- an α-In2Se3-type monolayer of Ga2S3, at -2% biaxial strain, uniform polarization reversal at fixed lattice, starting with the fourfold metal below and sixfold above, s is the path length over all atoms: r²SCAN+rVV10 (remark: not checked against measurements) height of the middle anion above the metals' mean at s = 1.92 Å 0.00 Å